DFT results

Within r2SCAN+rVV10, MgMo₂Se₇ in P2₁ is found to have a density of 5.47 g/cm³, an energy above competing phases of 56 meV/atom and a cohesive energy of 3.97 eV/atom.

AlSi₃N₅ in P2₁ was studied in r2SCAN, where its volume equals 11 Å³ per atom.